Simulation summary

tetragonal Zr2Zn2In in P4/mbm by r2SCAN meta-GGA → heat of formation -0.37 eV/atom
hexagonal La5Sn3Br in P63/mcm by r2SCAN meta-GGA → heat of formation -1.15 eV/atom